Simulation summary

| Crystal | Symmetry | System | Functional | Remark | Calculated E<sub>g</sub> [eV] |
|---|---|---|---|---|---|
| magnesium acetylide | P4<sub>2</sub>/mnm | (110) surface, 13.9 Å thick film | r2SCAN meta-GGA | - | 2.7 |
| rhodium monoboride | P6<sub>3</sub>/mmc | (10-10) surface, 8.7 Å thick film | r2SCAN+rVV10 | - | 0.0 |
| titanium selenide Ti<sub>2</sub>Se | C2/m | (110) surface, 9.8 Å thick film | HISS | - | 0.0 |
| Co2PdAu6 | C2/m | - | HSE06 hybrid DFT | - | 0.0 |
| TaSiP | P4/nmm | - | HISS | - | 0.0 |
| Ag<sub>2</sub>HgGeTeSSe<sub>2</sub> | P1 | - | HSE06 hybrid DFT | - | 0.6 |
| sodium rhenium iodide Na<sub>2</sub>ReI<sub>6</sub> | P-31m | - | HSE06 hybrid DFT | not the ground state | 2.3 |
| ordered Cu<sub>2</sub>GeSe<sub>0.5</sub>S<sub>0.5</sub>Te<sub>2</sub> | Cm | - | HSE12s | - | 0.0 |